DFT results

With r²SCAN, we obtain for orthorhombic GaAlPSb in Pmm2, orthorhombic a modulus of rigidity (Hill average) of 41.65 GPa, an aggregate Young's modulus Y (VRH) of 104.1 GPa, a VRH Poisson's ratio of 0.249, a hardness (Vickers, empirical estimate) of 6.289 GPa and a longitudinal sound speed in the polycrystalline material of 5.437 km/s.

Calculations on monoclinic Hf₂Zr₃N₅ in C2/m, monoclinic with PET-OMat-S (machine-learned potential) yield a modulus of rigidity (Hill average) of 132.2 GPa, an aggregate Young's modulus Y (VRH) of 335.6 GPa, a VRH Poisson's ratio of 0.269, a longitudinal sound speed in the polycrystalline material of 6.558 km/s, an isotropic aggregate V_S of 3.685 km/s and an elastic Debye temperature θ_D of 533.9 K.

Calculations on Cs2NaAlF6 in Fm-3m with DFT-LDA yield a modulus of rigidity (Hill average) of 24.12 GPa, an aggregate Young's modulus Y (VRH) of 63.12 GPa, a C11 of 75.90 GPa, a C12 of 44.41 GPa and a C44 of 32.11 GPa.

Calculations on Pb2SiGe3 in P3m1 with PET-MAD-S 1.6 (machine-learned potential) yield a modulus of rigidity (Hill average) of 24.07 GPa, an aggregate Young's modulus Y (VRH) of 62.47 GPa, a C11 of 83.82 GPa, a C12 of 34.49 GPa, a C13 of 32.77 GPa and a C33 of 95.90 GPa.